DFT results

According to DD-r2SCAN, Cd on Ga's site next to Cd on Ga's site in wurtzite GaN (P63mc) (net spin 2 μB at charge 0 and 1 μB at charge -1) (remark: such values missed their lab check) has an effective phonon energy at charge 0, 0/-1 configuration coordinate of 29 meV, an E_rel (q = -1, from the q = 0 geometry) of 0.41 eV, an electron–phonon coupling strength (Huang–Rhys factor) in charge state -1, from the geometry of charge state 0 of 8.9, an effective phonon energy at charge -1, 0/-1 configuration coordinate of 36 meV and a luminescence band width at 0 K for capture of an electron by the defect with charge 0 of 0.36 eV.